{"formula": "Ru adatom on Ru(0001)", "xc": "r²SCAN+rVV10", "remark": "functionals disagree on its spin", "distance to the nearest Ru atom (at the easiest hop's saddle) [Å]": 2.39, "height above the clean surface's outermost atom (at the easiest hop's saddle) [Å]": 1.91, "Bader charge (at the easiest hop's saddle) [e]": 0.06, "magnitude of its Hirshfeld spin moment (at the easiest hop's saddle) [μB]": 2.10}